DFT results

* AgMgPdZr (space group F-43m): DFT-r2SCAN density of states within about 0.2 eV of the Fermi level 0.735 states/eV per atom, mean Fermi velocity 4.272 10⁵ m/s, Drude plasma energy (mean over directions) 4.637 eV, resistivity times mean free path, ρλ (mean over directions) 11.23 10⁻¹⁶ Ω m²
* B2 MnRh, (110)-plane biaxial strain: +2.4%, cell clamped out of plane: DFT-r2SCAN density of states within about 0.2 eV of the Fermi level 0.954 states/eV per atom, mean Fermi velocity 3.763 10⁵ m/s, spin polarisation near the Fermi level 57.75 %, largest spin moment on one atom 3.878 μB, energy relative to the unstrained cell 19.72 meV/atom, mean in-plane stress, positive in tension 8.361 GPa; vs measured: unstrained MnRh (tetragonal CuAu (L1_0) type, P4/mmm): ordered moment 2.3 μB (for Mn, 77 K, neutron diffraction)
* SnAgIn (space group P4/nmm): optB88-vdW density of states within about 0.2 eV of the Fermi level 0.348 states/eV per atom
* Co3N (space group P6322), -2.25% biaxial strain in the (11-20) plane: HISS (remark: doubtful: the cell isn't fully relaxed) density of states within about 0.2 eV of the Fermi level 0.025 states/eV per atom, spin polarisation near the Fermi level -64.82 %, largest spin moment on one atom 1.997 μB, energy relative to the unstrained cell -28.60 meV/atom, mean in-plane stress, positive in tension 0.199 GPa
* C4HfNbW2 (space group Pmm2): DFT-HSE06 density of states within about 0.2 eV of the Fermi level 0.322 states/eV per atom
* As2BaCu4 (space group Cmmm), P = 5 GPa: r2SCAN+SOC density of states within about 0.2 eV of the Fermi level 0.372 states/eV per atom
* Hf2PtV3 (space group R-3m), +0.75% uniaxial deformation along [0001]: DFT (LDA) density of states within about 0.2 eV of the Fermi level 0.834 states/eV per atom
* Be2Zr (space group P6/mmm): DFT-HSE06 density of states within about 0.2 eV of the Fermi level 0.461 states/eV per atom, mean Fermi velocity 5.627 10⁵ m/s
* Cd2HfZn3 (space group P4/mmm), lattice fixed to that of Mg2HfZn3: DFT-r2SCAN density of states within about 0.2 eV of the Fermi level 0.280 states/eV per atom
* Ag3Pt2 (space group Immm): DFT-PBEsol density of states within about 0.2 eV of the Fermi level 0.457 states/eV per atom
* C4Cr2SiTi (space group P3m1): DFT-r2SCAN (remark: doubtful: the average over energy may be far from the value at the Fermi level itself, and can even change the other way) density of states within about 0.2 eV of the Fermi level 0.332 states/eV per atom
* Zr2Si (space group I4/mcm): DFT-HSE06 density of states within about 0.2 eV of the Fermi level 0.259 states/eV per atom
* Nb2SnTi (space group Ama2): HSE03 density of states within about 0.2 eV of the Fermi level 1.220 states/eV per atom
* Y2Sc2O (space group P4/mmm): DFT-PBEsol density of states within about 0.2 eV of the Fermi level 1.076 states/eV per atom, shear modulus (Hill average) 46.63 GPa, Young's modulus (Hill average) 115.7 GPa, elastic constant C11 107.4 GPa, elastic constant C12 39.19 GPa, elastic constant C13 60.86 GPa
* AgCu5 (space group P4/mmm), P = 20 GPa: BEEF-vdW density of states within about 0.2 eV of the Fermi level 0.284 states/eV per atom
* PtRh2W3 (space group P4/mmm): OFR2 density of states within about 0.2 eV of the Fermi level 0.502 states/eV per atom
* AlCTi3 (space group Pm-3m), +0.75% uniaxial deformation along [110]: DFT-r2SCAN density of states within about 0.2 eV of the Fermi level 0.567 states/eV per atom, energy relative to the unstrained cell 0.620 meV/atom, uniaxial stress, positive in tension 1.825 GPa
* SiTaZr (space group Imma): DFT (LDA) density of states within about 0.2 eV of the Fermi level 0.701 states/eV per atom
* GaSbZr6 (space group Pm-3): DFT-HSE06 density of states within about 0.2 eV of the Fermi level 1.050 states/eV per atom
* MgCd3S2Se2 (space group R-3m): LDA (VWN) density of states within about 0.2 eV of the Fermi level 0.092 states/eV per atom
* ZrTiPd (space group P4/nmm), +1.6% biaxial strain in the (001) plane, other dimensions held: rSCAN density of states within about 0.2 eV of the Fermi level 0.799 states/eV per atom
* SrAuZn2Ge (space group I4mm): WC density of states within about 0.2 eV of the Fermi level 0.312 states/eV per atom
* SrZn2Ag3 (space group P6/mmm), on the lattice of SrMg2Ag3: SCAN density of states within about 0.2 eV of the Fermi level 0.288 states/eV per atom
* Ge5Sn (space group Imm2), ε_biax = +1.5% in the (010) plane: DFT (LDA) density of states within about 0.2 eV of the Fermi level 0.026 states/eV per atom, energy relative to the unstrained cell 4.913 meV/atom, mean in-plane stress, positive in tension 2.143 GPa